Calculated properties

| formula | symmetry | system | functional | remark | result |
|---|---|---|---|---|---|
| alpha-quartz silica | P3$_2$21, #154 | Sn at the Si position ($\mathrm{Sn_{Si}}$), charge -1, spin 1/2, about C1 symmetry, nucleus: O with 1 Si at 1.57 Å and 1 Sn at 1.99 Å, 1.99 Å from the atom with the most spin | DD-PBE0 on HSE06 geometries | a lower, rearranged state exists | a$_{iso}$(¹⁷O) -40.4 MHz; oxygen-17 anisotropic hyperfine constant b, defined by A∥ = a + 2b -2.79 MHz; ¹⁷O quadrupole coupling constant -5.22 MHz; N↑ − N↓ in the atom's Voronoi cell 0.019 electrons |
| alpha-alumina | R$\bar{3}$c, #167 | Al monovacancy ($\mathrm{V_{Al}}$), charge -1, spin 1, about C1 symmetry, nucleus: O with 3 Al at 1.87 to 1.94 Å, with the most spin, mean of 2 alike | r2SCAN on HSE06 geometries | in a test radical the isotropic part was over 25% off the all-electron value | a$_{iso}$(¹⁷O) -45.8 MHz; oxygen-17 anisotropic hyperfine constant b, defined by A∥ = a + 2b -54.7 MHz |
| α-quartz GeO2 | P3121 | B on Ge's site, charge 0, spin 1/2, about C1 symmetry, nucleus: O with 2 Ge at 1.74 to 1.75 Å, 2.89 Å from the atom with the most spin | DD-PBE0 on HSE06 geometries | - | a$_{iso}$(¹⁷O) -5.67 MHz; oxygen-17 anisotropic hyperfine constant b, defined by A∥ = a + 2b -1.81 MHz; ¹⁷O quadrupole coupling constant -7.61 MHz; N↑ − N↓ in the atom's Voronoi cell 0.009 electrons |
| wurtzite zinc oxide | P6$_3$mc, #186 | oxygen divacancy ($\mathrm{V_{O}}$–$\mathrm{V_{O}}$), charge +1, spin 1/2, about C1 symmetry, nucleus: O with 4 Zn at 1.95 to 1.99 Å, 1.95 Å from the atom with the most spin | DD-PBE0 on HSE06 geometries | this charge is never the stable one | a$_{iso}$(¹⁷O) -16.2 MHz; oxygen-17 anisotropic hyperfine constant b, defined by A∥ = a + 2b -3.83 MHz; ¹⁷O quadrupole coupling constant -0.80 MHz; N↑ − N↓ in the atom's Voronoi cell 0.024 electrons |
| monoclinic HfO2 | P21/c | S on O's site, charge +1, spin 1/2, on the O site with 3 Hf at a mean 2.08 Å, about C1 symmetry, nucleus: O with 4 Hf at 2.13 to 2.29 Å, 2.92 Å from the atom with the most spin | HSE06 hybrid DFT | this charge is never the stable one | a$_{iso}$(¹⁷O) -6.39 MHz; oxygen-17 anisotropic hyperfine constant b, defined by A∥ = a + 2b -2.38 MHz; ¹⁷O quadrupole coupling constant -0.91 MHz; η$_{EFG}$ 0.68; N↑ − N↓ in the atom's Voronoi cell 0.014 electrons; local s-channel spin population (PAW-sphere projection) 0.001 electrons |
| InGaZnO$_4$ (IGZO) | P2/m, #10 | Ga monovacancy ($\mathrm{V_{Ga}}$), Ga and Zn ordered in rows, charge 0, spin 1/2, about C1 symmetry, nucleus: O with 1 O at 1.32 Å and 1 In at 2.34 Å, part of the defect and with the most spin | PBEsol on HSE06 geometries | the state is in doubt | a$_{iso}$(¹⁷O) -28.2 MHz; oxygen-17 anisotropic hyperfine constant b, defined by A∥ = a + 2b -75.6 MHz; ¹⁷O quadrupole coupling constant 15.9 MHz; N↑ − N↓ in the atom's Voronoi cell 0.454 electrons |